DFT results

We ran RPBE//r2SCAN+rVV10 on the reaction (O)2Si(SiCl3)Cl* + H2O → (O)2Si(SiCl3)(OH)* + HCl (co-reactant's ligand exchange; following O-H* + Si2Cl6 → O-Si(SiCl3)Cl2* + HCl and then O-H* + O-Si(SiCl3)Cl2* → (O)2Si(SiCl3)Cl* + HCl; the grafted Si is bonded to two O of the surface; SiCl3 = trichlorosilyl) on amorphous SiO2 with 4.1 OH per nm² (1.45 nm² cell) (remark: r2SCAN+rVV10 missed its lab check on barriers; a higher saddle may lie on the way; one patch of a glass that a learned potential made) and found that its E(TS) − E(adsorbed reactants) is 0.93 eV, its ΔETS (vs. separated reactants) is 0.71 eV and its activation barrier for the reverse reaction, starting from the adsorbed products is 1.05 eV.

When a surface Hf atom (bonded to 6 O, and to F of the adsorbate; 1.5 Å below the adsorbate-free surface's top heavy atom) beside reacted SiMe3F (split into C3H9Si (on O) and F (on Hf)) on HfO₂(1̄11) (monoclinic, hydroxylated, 2.3 terminal OH nm⁻² + 2.3 bridging OH nm⁻²) (adsorbed at an areal density of 0.76/nm²) is calculated with r2SCAN ΔSCF on r2SCAN+rVV10 geometries (remark: its lab check passed, but had no case like this; other products may be lower; less sure for a transition metal in a compound), the binding energy offset of the hafnium 4f7/2 photoemission peak from the substrate's own peak is 0.12 eV, the Hf 4f7/2 BE shift from the substrate line (initial-state part only) is -0.10 eV and the final-state relaxation term in BE(Hf 4f7/2) − BE(substrate Hf 4f7/2) is 0.22 eV.